We ran r2SCAN+U on TiNb₃O₂Cl₇ in C2/c, monoclinic and found that its hole effective mass along [010] is 3.6 m_0, its hole effective mass at 6° from the a axis is 3.8 m_0 and its hole mass 6° off the ab-plane normal is 5.2 m_0.